At the r2SCAN meta-GGA level, Fr3PuF7 [Cm] shows a N_v at 300 K of 1.7e+21 per cm³, a valence-band separation E_v1 − E_v2 within the VBM spin channel of 0.01 eV and an energy distance to the opposite-spin VBM of 1.71 eV.

At the r2SCAN meta-GGA level, K3Lu(BO3)2 [Pnnm] shows a mean Bader charge on potassium atoms of 0.84 e, a mean Bader charge on lutetium atoms of 2.26 e, a mean Bader charge on boron atoms of 2.39 e and a mean Bader charge on oxygen atoms of -1.60 e.